Task: estimate the PET-OMat-S (machine-learned potential) result for a sheet of SnMgSSe (+1.5% biaxial strain in its plane) (remark: without LO-TO splitting).
Answer: highest Γ-point phonon frequency 396 cm^-1

Q: What does MACE-MPA-0 (machine-learned potential) give for Al5Cu3NiRu (P4mm)?
A: The single-crystal elastic constant C44 is 86.51 GPa, the isotropic Poisson ratio (VRH) is 0.307, the aggregate compressional wave velocity VP is 6.131 km s⁻¹, the transverse wave speed cT in a polycrystalline solid is 3.238 km s⁻¹ and the elastic Debye temperature θD is 458.1 K.

Task: estimate the r2SCAN meta-GGA result for InAu2Fe (Pmmm).
Answer: ΔHf 0.03 eV atom⁻¹

Task: estimate the SOGGA result for Co7Rh (Fm-3m) (+4.5% equibiaxial strain in (001)).
Answer: calculated energy band gap 0.00 eV